Compound & Space group & System & Method & Remark & Result \\
\hline
K$_{3}$SbTe$_{4}$ & R3c & - & PBEsol+D3(BJ) & doubtful: it includes the strain energy of another functional's geometry & formation enthalpy -0.55 eV/atom \\
SrAl$_{2}$HfO$_{6}$ & P4/mmm & - & DFT (PBEsol) & - & bulk modulus B$_{0}$ 208 GPa \\
NdGeSi & Imma & biaxially strained by -4.5% in the (001) plane, cell otherwise fixed & DFT-LDA & - & total magnetic moment per atom 1.15 Bohr magnetons per atom \\
Li$_{4}$CaSe$_{2}$I$_{2}$ & P4/mmm & - & LAK & doubtful: it includes the strain energy of another functional's geometry & formation enthalpy -1.51 eV/atom \\